Calculated properties

crystal	symmetry	theory	result
Li$_{2}$VO$_{2}$F (lithium vanadium oxyfluoride)	C2/m, #12	r2SCAN+U shifted to the HSE06 gap	n(0) 1.93; clamped-ion dielectric permittivity ε(∞) 3.72; refractive index n (λ = 589 nm) 2.03; long-wavelength refractive-index anisotropy 0.350; double refraction for 589 nm light 0.533; threshold energy for direct absorption of 1 per micrometer 3.03 eV
Cu2Fe5(PO4)6	P-1	r2SCAN+U shifted to the HSE06 gap	n(0) 1.92; clamped-ion dielectric permittivity ε(∞) 3.68; refractive index n (λ = 589 nm) 1.92; long-wavelength refractive-index anisotropy 0.116; double refraction for 589 nm light 0.221; threshold energy for direct absorption of 1 per micrometer 1.61 eV
C$_{18}$H$_{12}$F$_{4}$	P$\bar{1}$, #2	r2SCAN+rVV10 shifted to the HSE06 gap	n(0) 2.15; clamped-ion dielectric permittivity ε(∞) 4.63; long-wavelength refractive-index anisotropy 1.372; double refraction for 589 nm light 3.221; threshold energy for direct absorption of 1 per micrometer 2.25 eV; theoretical onset–gap separation (E$_{onset}$ − E$_{gap}$) 0.09 eV
NaO$_{3}$ (sodium ozonide)	Imm2, #44	r2SCAN shifted to the HSE06 gap	n(0) 1.60; clamped-ion dielectric permittivity ε(∞) 2.55; refractive index n (λ = 589 nm) 1.65; long-wavelength refractive-index anisotropy 0.470; double refraction for 589 nm light 0.538; ν$_{d}$ 12
glaserite-type V$_{2}$YK$_{3}$O$_{8}$	-	r2SCAN shifted to the HSE06 gap	n(0) 1.82; clamped-ion dielectric permittivity ε(∞) 3.31; refractive index n (λ = 589 nm) 1.86; long-wavelength refractive-index anisotropy 0.072; double refraction for 589 nm light 0.077; ν$_{d}$ 29
NpZnF$_{6}$	Fm$\bar{3}$m, #225	r2SCAN shifted to the HSE06 gap	n(0) 1.45; clamped-ion dielectric permittivity ε(∞) 2.10; refractive index n (λ = 589 nm) 1.46; ν$_{d}$ 63; threshold energy for direct absorption of 1 per micrometer 6.65 eV; theoretical onset–gap separation (E$_{onset}$ − E$_{gap}$) 2.43 eV
Rb$_{2}$SeBr$_{6}$	Fm$\bar{3}$m, #225	r2SCAN+rVV10 shifted to the HSE06 gap	n(0) 2.33; clamped-ion dielectric permittivity ε(∞) 5.45; refractive index n (λ = 589 nm) 2.66; threshold energy for direct absorption of 1 per micrometer 2.68 eV; theoretical onset–gap separation (E$_{onset}$ − E$_{gap}$) 0.34 eV; threshold energy for direct absorption of 10 per micrometer 2.72 eV
Mn$_{5}$La$_{4}$Si$_{4}$O$_{22}$	C2/m, #12	r2SCAN+U shifted to the HSE06 gap	n(0) 2.02; clamped-ion dielectric permittivity ε(∞) 4.09; refractive index n (λ = 589 nm) 2.10; long-wavelength refractive-index anisotropy 0.090; double refraction for 589 nm light 0.112; threshold energy for direct absorption of 1 per micrometer 2.93 eV
Rb3PaO4	Cmmm	r2SCAN shifted to the HSE06 gap	n(0) 1.78; clamped-ion dielectric permittivity ε(∞) 3.18; refractive index n (λ = 589 nm) 1.81; long-wavelength refractive-index anisotropy 0.108; double refraction for 589 nm light 0.116; ν$_{d}$ 35
C13H19ClO4	P21	r2SCAN+rVV10 shifted to the HSE06 gap	n(0) 1.61; clamped-ion dielectric permittivity ε(∞) 2.59; refractive index n (λ = 589 nm) 1.62; long-wavelength refractive-index anisotropy 0.058; double refraction for 589 nm light 0.065; ν$_{d}$ 58
AlBiSr$_{2}$O$_{6}$	Fm$\bar{3}$m, #225	r2SCAN shifted to the HSE06 gap	n(0) 2.01; clamped-ion dielectric permittivity ε(∞) 4.02; refractive index n (λ = 589 nm) 2.09; threshold energy for direct absorption of 1 per micrometer 2.69 eV; theoretical onset–gap separation (E$_{onset}$ − E$_{gap}$) 0.81 eV; threshold energy for direct absorption of 10 per micrometer 3.63 eV
TiCe$_{2}$Li$_{3}$Se$_{6}$	C2/m, #12	r2SCAN shifted to the HSE06 gap	n(0) 2.35; clamped-ion dielectric permittivity ε(∞) 5.50; refractive index n (λ = 589 nm) 2.47; long-wavelength refractive-index anisotropy 0.143; double refraction for 589 nm light 0.185; threshold energy for direct absorption of 1 per micrometer 2.34 eV
ZrCu$_{2}$Se$_{2}$S	C2/m, #12	r2SCAN shifted to the HSE06 gap	n(0) 3.12; clamped-ion dielectric permittivity ε(∞) 9.71; refractive index n (λ = 589 nm) 3.82; long-wavelength refractive-index anisotropy 0.093; double refraction for 589 nm light 0.357; threshold energy for direct absorption of 1 per micrometer 1.44 eV
VC$_{10}$N$_{2}$H$_{8}$F$_{3}$	I222, #23	r2SCAN+rVV10 shifted to the HSE06 gap	n(0) 1.80; clamped-ion dielectric permittivity ε(∞) 3.24; refractive index n (λ = 589 nm) 1.88; long-wavelength refractive-index anisotropy 0.485; double refraction for 589 nm light 0.621; threshold energy for direct absorption of 1 per micrometer 2.82 eV
P$_{11}$H$_{3}$	Cm, #8	r2SCAN+rVV10 shifted to the HSE06 gap	n(0) 2.72; clamped-ion dielectric permittivity ε(∞) 7.40; refractive index n (λ = 589 nm) 3.00; long-wavelength refractive-index anisotropy 0.164; double refraction for 589 nm light 0.259; threshold energy for direct absorption of 1 per micrometer 2.25 eV
C$_{22}$H$_{20}$N$_{2}$O$_{3}$	P1, #1	r2SCAN+rVV10 shifted to the HSE06 gap	n(0) 1.74; clamped-ion dielectric permittivity ε(∞) 3.04; refractive index n (λ = 589 nm) 1.78; long-wavelength refractive-index anisotropy 0.100; double refraction for 589 nm light 0.105; ν$_{d}$ 25